DFT results

[vdW-DF2] Ga2Ni4Y2Sr(010) (C2/m), t_film = 8.1 Å: work function = 3.7 eV
[r2SCAN+D3(BJ)-ATM] AlK2F6(10-10) (P-3m1), t_film = 9.7 Å (remark: doubtful: a missing or small moment may come from starting with too little spin, or none): density of states within about 0.2 eV of the Fermi level = 1.455 states/eV per atom
[HSEsol] La3GeN (C2/m), V_{La}× center (13-fold site), supercell of 30 atoms: density of states within about 0.4 eV of the Fermi level = 0.492 states/eV per atom
[LAK] Ti4C3N (Pm-3m), neutral C-on-N antisite, 32-atom cell: density of states within about 0.4 eV of the Fermi level = 0.203 states/eV per atom
[r2SCAN meta-GGA] CoMn2Ge (F-43m), Cr_{Ge} center, on 1 of 8 sublattice sites (remark: doubtful): lattice constant a = 5.916 Å, mean distance from the doped site to its 8 nearest neighbours = 2.580 Å, change in volume per atom = -1.579 %
[GGA-PBEsol] Pt2Mo (Cmcm), V_{Mo}× center, supercell of 36 atoms: density of states within about 0.4 eV of the Fermi level = 0.662 states/eV per atom
[GGA-PBEsol] Sn6S2SeTe3 (C2/m), Br_{Te} center (site 2 of 2), on 1 of 9 sublattice sites (remark: doubtful): substitution energy = -0.3 eV
[HSE06+D3] MoSSe (Pmma), free-standing 2D crystal, thickness 1 layer: electron affinity = 3.9 eV